B2GP-PLYP-D3(BJ)//ωB97X-D3(BJ) gives the formation of the CO⁺/Mo(CO)₄(PF₃)⁻ ion pair in electron collisions with free Mo(CO)₅(PF₃) molecules (remark: not checked against measurements) a thermochemical threshold energy at 0 K of 13.67 eV.
PBE0-D3(BJ)//ωB97X-D3(BJ) gives the gas-phase dissociative ionization e⁻ + CH2CN → CN + CH2⁺ + 2 e⁻ (parent molecule: cyanomethyl radical) (remark: not checked against measurements) a thermochemical threshold energy at 0 K of 16.61 eV.
CCSD(T)//ωB97X-D3(BJ) predicts that the gas-phase dissociative ionization e⁻ + SiMe3(NC4H8) → SiMe2(NC4H8) + CH3⁺ + 2 e⁻ (ligand: pyrrolidino) (remark: not checked against measurements) has a thermochemical threshold energy at 0 K of 13.68 eV.
PBE0-D3(BJ)//ωB97X-D3(BJ) predicts that e + SiH$_{2}$Br$_{2}$ → H + SiHBr$_{2}$+ + 2e (dissociative ionization, gas phase) (remark: not checked against measurements) has a thermochemical threshold energy at 0 K of 11.30 eV.
B2GP-PLYP-D3(BJ)//ωB97X-D3(BJ) predicts that the gas-phase dissociative electron attachment e⁻ + n-C6H14 → nBu + C2H5⁻ (parent molecule: hexane) (remark: not checked against measurements) has a thermochemical threshold energy at 0 K of 3.96 eV.
ωB97M-V//ωB97X-D3(BJ) gives dissociative electron capture by MnO(OH) in the gas phase giving MnO + OH⁻ (remark: not checked against measurements; spin-contaminated) a thermochemical threshold energy at 0 K of 2.04 eV.
r2SCAN-D4//ωB97X-D3(BJ) gives the gas-phase dissociative electron attachment e⁻ + Ta(NtBu)Br3 → Ta(NtBu)Br2 + Br⁻ (remark: not checked against measurements) a thermochemical threshold energy at 0 K of 0.99 eV.
B2GP-PLYP-D3(BJ)//ωB97X-D3(BJ) gives the gas-phase reaction e + AlF$_{2}$Br → AlF$_{2}$ + Br⁺ + 2e (remark: not checked against measurements) a thermochemical threshold energy at 0 K of 15.89 eV.
CCSD(T)//ωB97X-D3(BJ) predicts that the loss of O⁻ from OsO$_{3}$ on gas-phase electron attachment to leave neutral OsO$_{2}$ (remark: not checked against measurements; some of this molecule's thresholds have a large triples correction) has a thermochemical threshold energy at 0 K of 4.81 eV.
ωB97M-V//ωB97X-D3(BJ) gives the gas-phase dissociative electron attachment e⁻ + IrMeF2 → IrMeF⁻ (rearranged) + F (remark: not checked against measurements; unsure, as CCSD(T) disagrees; a ground state's spin is unsure) a thermochemical threshold energy at 0 K of 2.45 eV.
B2GP-PLYP-D3(BJ)//ωB97X-D3(BJ) gives the gas-phase dissociative ionization e⁻ + AlMe(SiMe3) → AlMe⁺ + SiMe3 + 2 e⁻ (remark: not checked against measurements) a thermochemical threshold energy at 0 K of 9.10 eV.
r2SCAN-D4//ωB97X-D3(BJ) predicts that the gas-phase dissociative ionization e⁻ + ZnCl(NEtMe) → ZnCl + NEtMe⁺ (rearranged) + 2 e⁻ (remark: not checked against measurements) has a thermochemical threshold energy at 0 K of 8.06 eV.